At the HISS level, Ba3Ag8Ga3 in P-1 shows an electronic DOS in a window of about ±0.4 eV centered on the Fermi energy of 0.418 states/eV per atom. According to PET-OMat-S (machine-learned potential), a neutral missing Y atom (next to 4 Bi and 2 Sb) in Y4SbBi3 in P2/c (32 atoms per supercell, pure elements as reference) has an E_f of 3.72 eV. According to HSE, Mo substituting for Fe (next to 3 Co and 9 Ni) in Fe4Co3Ni9 in R-3m (25% Mo) has an electronic DOS in a window of about ±0.4 eV centered on the Fermi energy of 0.335 states/eV per atom, a spin polarization around the Fermi energy of 22.16 %, a total spin moment m_s of the cell of 20.54 μB and a max. atomic spin moment m_s of 3.485 μB. According to r²SCAN, HgAlGaTe2Se2 in P1 (remark: doubtful) has a direction-averaged hole mass m_h (harmonic mean) of 0.330 m_0. According to r2SCAN+D3(BJ), a sheet of VTe5 in Cmcm (1 layer) (remark: doubtful) has a spin polarization around the Fermi energy of 52.04 %. At the r²SCAN level, a Pt dopant on a Co site in SrCo2Al9 in P6/mmm (substituted fraction x = 1/4) shows a lattice constant a of 7.907 angstrom, a lattice constant c of 3.948 angstrom, an average distance from the dopant site to its 9 nearest neighbors of 2.550 angstrom and a ΔV_atom/V_atom of 2.735 %. At the MS-B86bl level, Ca4FeO5 in I4/m shows a net magnetic moment μ of 0.40 μ_B/atom. At the LDA level, a (0 0 1)-oriented surface of Ti2As in I4/mmm (7.0-Å-thick slab) shows a calculated E_gap of 0.00 eV. According to r²SCAN, LuNiGa2 in Cmcm has a calculated E_gap of 0.00 eV. According to GGA-PBEsol, the (010) surface of Ca2C2At in C2/c (4.2 Å film) (remark: doubtful) has an electronic DOS in a window of about ±0.2 eV centered on the Fermi energy of 0.578 states/eV per atom. At the HSE level, a Li dopant on a Si site in BaSi2 in P6/mmm (substituted fraction x = 1/24) shows a substitutional energy of -1.16 eV. At the HSE06+D3 level, a nanosheet of AsSe2 in C2/m (layer count 2) shows a calculated minimum direct band gap of 1.921 eV. At the r²SCAN level, Cs4Rb4TeSe3 in I4mm shows a B_0 of 14 GPa. At the r²SCAN level, a (0 0 1)-oriented surface of ZrPtPd2 in Cmcm (9.2-Å-thick slab) shows a workfunction of 4.87 eV. According to r²SCAN, Sc3Cu2 in P4/mmm has a formation energy of -0.21 eV/atom. According to GGA-PBEsol, Fe2CoPt in I-4m2 has a C12 of 223.9 GPa, a C13 of 166.1 GPa, a C33 of 293.0 GPa, a C44 of 93.51 GPa, a max. atomic spin moment m_s of 2.707 μB and a ν (Hill average) of 0.356. According to HSE, In3Al3As4Sb2 in C222 has a calculated maximum gap around the Fermi energy of 1.220 eV and a calculated gap between the highest occupied and lowest unoccupied levels of 1.220 eV. According to GGA-PBEsol, Nb8Pt in I4/mmm has a B_0 of 201 GPa. According to MS-B86bl, a (1 0 1)-oriented surface of NbIr in P4/mmm (11.4-Å-thick slab) (remark: doubtful: the cells may differ in a second way, such as a distortion that only some of them made, so their differences needn't come from the stated change) has an electronic DOS in a window of about ±0.2 eV centered on the Fermi energy of 0.612 states/eV per atom. At the r2SCAN+D4 level, MgCu3Zn2 in P63/mmc shows an average volume per atom of 13.4 Å³ per atom. According to r²SCAN, an Au dopant on a Hg site in K2HgGeI6 in R3 (substituted fraction x = 1/4) has a lattice constant a of 8.305 angstrom, a lattice constant c of 22.40 angstrom, an average distance from the dopant site to its 3 nearest neighbors of 2.676 angstrom and a ΔV_atom/V_atom of -3.454 %. According to HSE, a Ba dopant on a Sr site (site 2 of 2) in Sr2ZnAl3 in Cm (substituted fraction x = 1/8) has an electronic DOS in a window of about ±0.4 eV centered on the Fermi energy of 0.379 states/eV per atom. At the optPBE-vdW level, BaHBrCl in Pm shows an average volume per atom of 27.5 Å³ per atom. According to LDA, a nanosheet of AuPS2 (remark: doubtful) has an ionization potential of 4.92 eV.